Simulation summary

formula, space group, functional, volume [Å³ per atom]
sulvanite-type copper tantalum selenide, -, DFT-HSE06, 24
MgCo2TiO6, R3, r2SCAN+U, 9
Si₃BAs₅, C2/m, DFT-r2SCAN, 22
TmSiO, R3̄m, DFT-r2SCAN, 16
La₂Ba₃Ge₂Se₄, R3̄m, DFT-PBEsol, 30
ZrMgSe₂, P6₃/mmc, DFT-HSE06, 20
PbZnP₈, P4/nmm, DFT-r2SCAN, 22
W₁₂Si₂₃Bi₄As, I4/mmm, DFT-r2SCAN, 16
Ta₃TiSr₄O₁₂, Im3̄m, DFT-r2SCAN, 13
SnZn₂S₂Cl₄, P4̄m2, r2SCAN+rVV10, 25
SnCa₄Te₅, R3̄m, r2SCAN+rVV10, 32
CdAgSbSe₄, I4̄, r2SCAN+rVV10, 27
CaSnSe2, I41/amd, r2SCANh, 27
ordered CaIn₀.₅Ga₀.₅, Fm3̄m, DFT-PBEsol, 26
Cs3NaPd2C4, Cm, DFT-r2SCAN, 27
ZnHgMg₂Sb₄, Pc, DFT-r2SCAN, 28
AlTeI, Pbca, DFT-HSE06, 42
Ba₃SiO, R3̄, DFT-r2SCAN, 34
Ga₂GeSe, I4̄2d, r2SCAN+rVV10, 23
ordered Mg₀.₇₅Cd₀.₂₅Sb₂, C222, r2SCAN+rVV10, 31
NiCa₃Li₂O₆, C2/m, DFT-r2SCAN, 11
NaAlSn5, P21, r2SCAN+rVV10, 32
TaCu₃Te₃Se, R3m, DFT-r2SCAN, 26
CuBS2, I-42d, DFT-HSE06, 14